Ba2SrO3 (Immm, #71), Imm2 order by DFT-r2SCAN → relative energy vs. Immm ordering -0.001 meV/atom
BaSr2O3 (C2/m, #12) by DFT-r2SCAN → relative energy vs. Immm ordering -1.883 meV/atom
Na2GaI3 (C2/c) by DFT (LDA) (remark: doubtful: it includes the strain energy of another functional's geometry) → relative energy vs. Immm ordering -0.474 meV/atom
MgSn2Se3 (C2/c, #15) by vdW-DF-cx (remark: doubtful: it includes the strain energy of another functional's geometry) → relative energy vs. Immm ordering 3.122 meV/atom
Ru2CuAl6 (C2/c, #15) by OFR2 (remark: doubtful: it includes the strain energy of another functional's geometry) → relative energy vs. Immm ordering -0.788 meV/atom
CaPb2Te3 (C2/c, #15) by DFT-r2SCAN → relative energy vs. Immm ordering 0.008 meV/atom
Sn2GeSe3 (C2/m, #12), C2/m order by r2SCANh (remark: doubtful: it includes the strain energy of another functional's geometry) → relative energy vs. Immm ordering -0.321 meV/atom